Computed values

formula; symmetry; case; functional; remark; result
saddle-point configuration for an inward H hop at the (Al,Rh)-terminated RhAl(110) surface; -; weakest-bound H_ads of 8 per cell (10.6 atoms nm⁻²), between its minimum-energy sites on the surface and in the first 2.15 Å below, coadsorbates staying on the surface; rev-vdW-DF2; -; "h_H above the clean-surface top atomic plane -0.59 Å; distance from the hydrogen atom to its nearest rhodium neighbor 1.70 Å; distance from the hydrogen atom to its nearest aluminum neighbor 1.90 Å; distance from H to its nearest H neighbor in the adlayer 2.35 Å; H Bader charge -0.47 e"
gas-phase dissociative ionization e⁻ + BH3(SMe2) → BH3 + Me2S⁺ + 2 e⁻; -; -; B2GP-PLYP-D3(BJ)//ωB97X-D3(BJ); not checked against measurements; 0 K thermochemical limit for the reaction 9.52 eV
pristine (111) face of Cu₂O; -; ordered monolayer of the sulfonic acid C4H10O3S (R-SO3H → RSO3* + H*, R = butyl, H* on a surface anion); optB88-vdW on rev-vdW-DF2 geometries; "not checked against measurements; a non-stoichiometric surface may be more stable; a small difference, which magnifies errors; at one density or more, not every molecule is bonded to the surface; at one density or more, protons moved, so the layer isn't quite the equation's product; at one density or more, includes a rearrangement of the surface"; differential reaction energy per molecule from 3.23 to 4.84 molecules/nm² (negative = favorable) -1.1 eV
gas-phase dissociative electron attachment e⁻ + Ta(NtBu)(NEtMe)2 → Ta(NtBu)(NEtMe) + NEtMe⁻; -; -; ωB97M-V//ωB97X-D3(BJ); not checked against measurements; 0 K thermochemical limit for the reaction 3.36 eV
monoclinic HfO2; P21/c; Nb on Hf's site next to a vacancy of O, on the O site with 4 Hf neighbours at a mean 2.20 Å, net spin 0 μB at charge +1 and 1 μB at charge 0; HISS; such values missed their lab check; "E(q = +1, Req of q = 0) − E(q = +1, Req of q = +1) 0.88 eV; electron–phonon coupling strength (Huang–Rhys factor) in charge state +1, from the geometry of charge state 0 19; ħω_eff, charge state q = +1, along the +1/0 configuration coordinate 40 meV; E(q = 0, Req of q = +1) − E(q = 0, Req of q = 0) 0.87 eV; electron–phonon coupling strength (Huang–Rhys factor) in charge state 0, from the geometry of charge state +1 19; ħω_eff, charge state q = 0, along the +1/0 configuration coordinate 38 meV"
the reaction AlClI3* → AlI3* + Cl* on Al-terminated θ-CuAl2(001); -; -; harmonic transition-state theory on optB88-vdW//rev-vdW-DF2; "the same calculation in rev-vdW-DF2 missed its lab check on barriers; no saddle was found on the path"; log10 of the backward rate constant in site⁻¹ s⁻¹ at 300 °C and unit coverages 10.4
H₃PO₄-promoted Si–O hydrolysis in water of Si(CH₃)₃-OSiH₃ (a cluster model of low-k organosilicate glass); -; with 3 extra water molecules treated explicitly, 1 mol L⁻¹ etchant, direct pathway involving no adduct; ωB97M-V/C-PCM//B3LYP-D4; this method missed its lab check; "Gibbs free energy of activation ΔG‡ at 25 °C for the greatest climb from the reactants or any previously reached minimum 110.5 kJ mol⁻¹; per-bond log10 TST rate (rate in s⁻¹) for 1 M etchant at T = 25 °C -6.6"
β-Ga₂O₃; C2/m; beryllium substituting for gallium paired with sulfur substituting for oxygen, charge +3, at a 6-fold site of Ga and a 4-fold site of O, C1 but nearly Cs symmetry, local vibrational mode: the 3rd highest of 3; RPBE at r2SCAN's lattice; "its lab check passed, but had no case like this; the structure may be metastable in r2SCAN; may lie within the host's longitudinal optical band"; vibrational frequency in the harmonic approximation 853 cm-1